Within LDA, NaLiAu2Br4 [P2/m] is found to have a conduction-band effective mass of 0.40 m₀.
Within PBEsol, FrLuS2 [P63/mmc] is found to have a conduction-band effective mass of 0.42 m₀.
A 2D sheet of HfTeHI [R3m] (2-layer-thick film) was studied in r2SCAN+D3(BJ), where its conduction-band effective mass equals 1.31 m₀.
Within mTASK, IrSnSe [P21/c] is found to have a conduction-band effective mass of 1.77 m₀.
LiZr2N3 [P-3m1] was studied in r2SCAN (remark: doubtful), where its conduction-band effective mass equals 0.68 m₀.
Within r2SCAN, Cs2SnBr3ClI2 [Fmm2] is found to have a conduction-band effective mass of 0.38 m₀.
Y3GaAl3N7 [Cm] was studied in optPBE-vdW, where its conduction-band effective mass equals 0.30 m₀.
WMoSe2Te2 [C2/m] was studied in rev-vdW-DF2 (remark: doubtful), where its conduction-band effective mass equals 0.56 m₀.
Within TASK, AlGaSb2O8 [Cm] is found to have a conduction-band effective mass of 0.37 m₀.
Within r2SCAN, RbAu2PSe4 [I222] is found to have a conduction-band effective mass of 0.74 m₀.
Within r2SCAN, LaAlTaNbO8 [P2] (remark: doubtful: two programs disagree under PBEsol) is found to have a conduction-band effective mass of 4.76 m₀.
Within PBEsol, Li2BaSiSTe3 [Cm] is found to have a conduction-band effective mass of 0.35 m₀.
Rb2Cd2SSe2 [C2/m] was studied in AM05, where its conduction-band effective mass equals 0.21 m₀.
Cs2K4IBr5 [Cmmm] was studied in r2SCAN+D4, where its conduction-band effective mass equals 0.40 m₀.
Within r2SCAN-L, Ba2SrCaSe3S [Pm] (remark: doubtful) is found to have a conduction-band effective mass of 0.45 m₀.
Within LDA, a sheet of In2SeS [P63mc] (4 layers) is found to have a conduction-band effective mass of 0.15 m₀.
Mg2PbSe2Te [Cmc21] was studied in LDA (remark: doubtful), where its conduction-band effective mass equals 0.29 m₀.
Within rev-vdW-DF2, Hf2Sn2PtSe10 [Cm] is found to have a conduction-band effective mass of 0.94 m₀.
Tl2PtBr4 [P4/mmm] was studied in HSE06, where its conduction-band effective mass equals 0.59 m₀.
MgZn2S2Te [Imm2] was studied in r2SCAN, where its conduction-band effective mass equals 0.20 m₀.
Within LDA, a sheet of In6TeS2Se3 [Cm] (2 layers) is found to have a conduction-band effective mass of 0.16 m₀.
Within OFR2, Zr2TiS3Se3 [Cm] (remark: doubtful: the gap is so narrow that the bands may be inverted) is found to have a conduction-band effective mass of 0.65 m₀.
NaLi2Lu3Rh3Sb3 [Imm2] was studied in SCAN, where its conduction-band effective mass equals 0.22 m₀.
InGa3Se4 [P2/m] was studied in r2SCAN+D3(BJ), where its conduction-band effective mass equals 0.14 m₀.
Within HSE06, Sn2HfF8 [C2/m] (remark: doubtful) is found to have a conduction-band effective mass of 1.02 m₀.
Within HISS, a 2D sheet of ScBi2SbSe6 [Cm] (2-layer-thick film) is found to have a conduction-band effective mass of 0.21 m₀.
Within r2SCAN+D3(BJ), Al3GaSe2S2 [Cm] is found to have a conduction-band effective mass of 0.56 m₀.
YTaN2O [Ima2] was studied in MVS, where its conduction-band effective mass equals 0.43 m₀.
BiSb5SeTe8 [Cm] was studied in LDA (remark: doubtful: the gap is so narrow that the bands may be inverted), where its conduction-band effective mass equals 0.12 m₀.
Tl4C2Se5S [P1] was studied in PBEsol (remark: doubtful), where its conduction-band effective mass equals 0.60 m₀.
Pb2Sn2Se3Te [Amm2] was studied in r2SCAN+rVV10, where its conduction-band effective mass equals 0.23 m₀.
Within BLYP, CsRbAgP [Ama2] is found to have a conduction-band effective mass of 0.27 m₀.